Calculated properties

andradite garnet Fe₂Ca₃Si₃O₁₂ was studied in r2SCAN+U, where its ΔE to next VB (same spin) equals 0.00 eV.
Within r2SCAN+U, CoZnAc₂O₆ (space group R3̄, rhombohedral) is found to have a ΔE to next VB (same spin) of 0.00 eV.
TiMnLaSrO₆ (space group Pc, monoclinic) was studied in r2SCAN+U, where its ΔE to next VB (same spin) equals 0.00 eV.
Within r2SCAN+U, NiCdTl₂F₆ (space group Fm3̄m, cubic) is found to have a ΔE to next VB (same spin) of 0.00 eV.